Computed values

According to r2SCAN, MnIr<sub>3</sub>Al<sub>2</sub> in P4/mmm has a unscreened plasma energy of free electrons of 4.43 eV, a least unscreened plasma energy over polarisations of 1.83 eV, a lowest plasmon of 20.66 eV, a sunlight absorbed by an opaque piece of 46 %, a daylight through a 10 nm film of 25 % and a width of hyperbolic range of 0.37 eV.